We ran rev-vdW-DF2 on an ordered monolayer of the carboxylic acid C8H8O2 (R-COOH → RCOO* + H*, R = benzyl, H* on a surface anion) on unfunctionalized GaN(101̄0) (surface density 2.43 molecules per nm², 2 in each cell) and found that its average number of bonds to the surface is 2 per molecule and its mean O_ads–Ga_surf bond length is 2.00 Å. We ran rev-vdW-DF2 on an ordered monolayer of the thiol C7H8S (R-SH → RS* + H*, R = benzyl, H* on a surface anion) on clean rutile SnO₂(110) (surface density 4.66 molecules per nm², 2 in each cell) (remark: sensitive to the slab's thickness) and found that its average number of bonds to the surface is 1 per molecule and its mean S_ads–Sn_surf bond length is 2.56 Å.